First-principles data

Q: What does r2SCAN meta-GGA give for monoclinic Al2CuAu6 [C2/m]?
A: The volume is 16 Å^3/atom.

Q: What does WC give for cubic CuW2Ta [Fm-3m]?
A: The volume is 15 Å^3/atom.

Task: estimate the DFT (PBEsol) result for cubic SnPtBa [P2_13].
Answer: volume 30 Å^3/atom

Q: What does r2SCAN meta-GGA give for tetragonal IrSrGe3 [I4mm] (under uniaxial strain of +1.5% in the [110] direction)?
A: The volume is 20 Å^3/atom.

Q: What does HSE06 hybrid DFT give for monoclinic InZr2Te4 [P2/m]?
A: The volume is 34 Å^3/atom.

Task: estimate the PET-OMAD-S (machine-learned potential) result for monoclinic Ag2Ni4Mg5Li7 [Cm] (under biaxial strain of -1% in the (001) plane).
Answer: volume 15 Å^3/atom

Task: estimate the DFT (PBEsol) result for rhombohedral In3Co4Mn [R-3m] (under biaxial strain of +0.5% in the (0001) plane).
Answer: volume 14 Å^3/atom

Task: estimate the r2SCAN meta-GGA result for orthorhombic AlIn3NP3 [Amm2].
Answer: volume 21 Å^3/atom

Task: estimate the DFT (PBEsol) result for monoclinic Ni3Pt4Co3Mn2 [P2/m] (under biaxial strain of +4.5% in the (001) plane).
Answer: volume 13 Å^3/atom

Q: What does PET-OMat-S (machine-learned potential) give for tetragonal SnCdAg2Te4 [I-42m] (under uniaxial strain of +2% in the [001] direction)?
A: The volume is 35 Å^3/atom.

Task: estimate the r²SCAN+D3(BJ) result for monoclinic PtVSe3Te [Pm].
Answer: volume 22 Å^3/atom

Q: What does r2SCAN meta-GGA give for trigonal Zn3Ga3Si2TaO14 [P321]?
A: The volume is 11 Å^3/atom.

Q: What does r2SCAN meta-GGA give for Ni2CuSn4 [R-3m] (-1% biaxial strain in the (0001) plane)?
A: The volume is 18 Å^3/atom.

Task: estimate the EAM (force field) result for orthorhombic Cu4Ag3Pt [Pmm2].
Answer: volume 14 Å^3/atom

Task: estimate the MACE-MPA-0 (machine-learned potential) result for trigonal GaBN2 [P3m1] (under biaxial strain of +2% in the (0001) plane).
Answer: volume 9 Å^3/atom

Q: What does MACE-MPA-0 (machine-learned potential) give for TaCu2Al5 [I4/mmm]?
A: The volume is 14 Å^3/atom.

Task: estimate the TM result for LaTaSbO6 [P312].
Answer: volume 14 Å^3/atom

Q: What does r2SCAN meta-GGA give for tetragonal Al2Ir3Ta [P4/mmm] (under 5 GPa pressure)?
A: The volume is 14 Å^3/atom.

Q: What does PET-OMat-S (machine-learned potential) give for cubic PbBe3S4 [P-43m]?
A: The volume is 19 Å^3/atom.

Task: estimate the r²SCAN+D4 result for trigonal AlIn2As2Sb [P-3m1].
Answer: volume 23 Å^3/atom

Q: What does PET-MAD-S 1.6 (machine-learned potential) give for monoclinic Al2CuS3I [Cm] (under uniaxial strain of +4.5% in the [100] direction)?
A: The volume is 23 Å^3/atom.

Task: estimate the PET-OMAD-S (machine-learned potential) result for K3VTe4 [I-43m].
Answer: volume 36 Å^3/atom

Q: What does r²SCAN+rVV10 give for monoclinic Zn4Sn4Te3Se5 [Cm]?
A: The volume is 28 Å^3/atom.

Task: estimate the MACE-MPA-0+D3(BJ) (machine-learned potential) result for Al3B5N8 [P-6m2] (at 4 GPa).
Answer: volume 10 Å^3/atom

Q: What does DFT (PBEsol) give for orthorhombic GaIr4Mn3 [Pmmm] (remark: doubtful)?
A: The volume is 13 Å^3/atom.

Q: What does HSE06 hybrid DFT give for tetragonal Rb2CsAsO4 [I-42m]?
A: The volume is 22 Å^3/atom.

Q: What does DFT (PBEsol) give for tetragonal Ta7PbO9 [P4/mmm]?
A: The volume is 13 Å^3/atom.

Q: What does SevenNet-0+D3(BJ) (machine-learned potential) give for Ga4TeSe3 [Pm]?
A: The volume is 26 Å^3/atom.

Q: What does GFN1-xTB (tight binding) give for rhombohedral Si7Ge2Sn5 [R3m] (under 2 GPa pressure)?
A: The volume is 25 Å^3/atom.

Q: What does rVV10 give for rhombohedral As4Te2S [R-3m]?
A: The volume is 26 Å^3/atom.

Task: estimate the DFT (PBEsol) result for tetragonal ZnPd3Y2Si4 [P-4m2] (under biaxial strain of -2% in the (001) plane).
Answer: volume 17 Å^3/atom

Task: estimate the r2SCAN meta-GGA result for tetragonal InCs2Cl5 [P4/mmm] (under uniaxial strain of +1% in the [100] direction).
Answer: volume 36 Å^3/atom